Task: estimate the r²SCAN result for SnIrSe (tin iridium selenide) in P2₁/c, no. 14.
Answer: mean vibrational wavenumber of the Sn sublattice 148 cm-1, mean vibrational wavenumber of the Ir sublattice 142 cm-1 and mean vibrational wavenumber of the Se sublattice 196 cm-1